First-principles data

* clean rutile SnO2(110) slab, ordered monolayer of the phosphonic acid C6H7O3P (R-PO(OH)2 → RPO3H* + H*, R = phenyl, H* on a surface anion): BEEF-vdW on rev-vdW-DF2 geometries (remark: this kind of calculation missed its lab check; sensitive to the slab's thickness; at one density or more, not every molecule is bonded to the surface; at one density or more, protons moved, so the layer isn't quite the equation's product; at one density or more, a proton has passed between the heads, so the equation gives their average form) molecular areal density of lowest energy per molecule (candidates 2.33, 3.11 and 4.66) 2.33 molecules/nm²
* H-capped Si(111) (every first-layer Si bearing a single H), ordered monolayer of the alkene C13H27N (Si-H* + R-CH=CH2 → Si-CH2CH2R*, R = 11-aminoundecyl): r²SCAN+rVV10 on rev-vdW-DF2 geometries (remark: this kind of calculation missed its lab check) molecular areal density of lowest energy per molecule (candidates 3.13, 3.91 and 5.21) 3.91 molecules/nm²
* bare NiAl(110), ordered monolayer of the carboxylic acid C12H24O2 (R-COOH → RCOO* + ½ H2, R = undecyl): rev-vdW-DF2 (remark: this kind of calculation missed its lab check) surface coverage giving the lowest energy per molecule, out of 3.46 and 4.33 4.33 molecules/nm²
* unfunctionalized AlN(10-10), ordered monolayer of the amine C4H11N (R-NH2 → RNH2*, R = butyl): optB88-vdW on rev-vdW-DF2 geometries (remark: this kind of calculation missed its lab check; at one density or more, protons moved, so the layer isn't quite the equation's product) molecular areal density of lowest energy per molecule (candidates 2.59, 3.24 and 4.32) 2.59 molecules/nm²
* ZrO2(-111) (monoclinic, clean surface), ordered monolayer of the thiol C11H24OS (R-SH → RS* + H*, R = 11-hydroxyundecyl, H* on a surface anion): r²SCAN+rVV10 on rev-vdW-DF2 geometries (remark: this kind of calculation missed its lab check; at one density or more, protons moved, so the layer isn't quite the equation's product) surface coverage giving the lowest energy per molecule, out of 2.25 and 4.51 2.25 molecules/nm²
* bare Re(0001) surface, ordered monolayer of the amine C18H39N (R-NH2 → RNH2*, R = octadecyl): BEEF-vdW on rev-vdW-DF2 geometries (remark: this kind of calculation missed its lab check) molecular areal density of lowest energy per molecule (candidates 3.81, 4.36 and 5.08) 3.81 molecules/nm²
* hydroxylated α-Al2O3(1-102), with 4.1 terminal OH and 4.1 bridging OH per nm², ordered monolayer of the aminosilane C10H17NSi (O-H* + R-SiMe2(NMe2) → O-SiMe2R* + HNMe2, R = phenyl): rev-vdW-DF2 (remark: this kind of calculation missed its lab check) surface coverage giving the lowest energy per molecule, out of 2.05 and 2.74 2.05 molecules/nm²
* bare Al(111) surface, ordered monolayer of the alcohol C10H5F17O (R-OH → RO* + ½ H2, R = 1H,1H,2H,2H-perfluorodecyl): optB88-vdW on rev-vdW-DF2 geometries (remark: this kind of calculation missed its lab check) molecular areal density of lowest energy per molecule (candidates 2.42, 2.9 and 3.63) 2.42 molecules/nm²
* unfunctionalized ZrN(100), ordered monolayer of the amine C8H19N (R-NH2 → RNH2*, R = octyl): rev-vdW-DF2 (remark: this kind of calculation missed its lab check) molecular areal density of lowest energy per molecule (candidates 3.18, 3.82 and 4.77) 3.18 molecules/nm²
* bare hex-La2O3(0001), ordered monolayer of the carboxylic acid C19H38O2 (R-COOH → RCOO* + H*, R = octadecyl, H* on a surface anion): rev-vdW-DF2 (remark: this kind of calculation missed its lab check; at one density or more, includes a rearrangement of the surface) molecular areal density of lowest energy per molecule (candidates 2.99, 3.74 and 4.99) 3.74 molecules/nm²
* bare Ag(111), ordered monolayer of the carboxylic acid C3H6O2 (R-COOH → RCOO* + ½ H2, R = ethyl): optB88-vdW on rev-vdW-DF2 geometries (remark: this kind of calculation missed its lab check) molecular areal density of lowest energy per molecule (candidates 3.97, 4.63 and 5.56) 5.56 molecules/nm²
* bare GaN(10-10), ordered monolayer of the thiol C11H22S (R-SH → RS* + H*, R = undec-10-enyl, H* on a surface anion): r²SCAN+rVV10 on rev-vdW-DF2 geometries (remark: this kind of calculation missed its lab check) molecular areal density of lowest energy per molecule (candidates 2.43, 3.04 and 4.06) 3.04 molecules/nm²
* bare tetragonal SrTiO3(001), TiO2-ended, ordered monolayer of the carboxylic acid C13H26O2 (R-COOH → RCOO* + H*, R = dodecyl, H* on a surface anion): BEEF-vdW on rev-vdW-DF2 geometries (remark: this kind of calculation missed its lab check) surface coverage giving the lowest energy per molecule, out of 3.3 and 4.95 3.30 molecules/nm²
* H-capped Ge(111) (every first-layer Ge bearing a single H), ordered monolayer of the alkene C12H7F17 (Ge-H* + R-CH=CH2 → Ge-CH2CH2R*, R = 1H,1H,2H,2H-perfluorodecyl): BEEF-vdW on rev-vdW-DF2 geometries (remark: this kind of calculation missed its lab check) molecular areal density of lowest energy per molecule (candidates 2.41, 2.89 and 3.61) 2.89 molecules/nm²
* bare Nb(110), ordered monolayer of the thiol C10H5F17S (R-SH → RS* + ½ H2, R = 1H,1H,2H,2H-perfluorodecyl): rev-vdW-DF2 (remark: this kind of calculation missed its lab check) molecular areal density of lowest energy per molecule (candidates 2.61, 3.26 and 3.72) 2.61 molecules/nm²
* bare Rh(111) surface, ordered monolayer of the thiol C10H5F17S (R-SH → RS* + ½ H2, R = 1H,1H,2H,2H-perfluorodecyl): r²SCAN+rVV10 on rev-vdW-DF2 geometries (remark: this kind of calculation missed its lab check) molecular areal density of lowest energy per molecule (candidates 2.3, 2.68 and 3.22) 3.22 molecules/nm²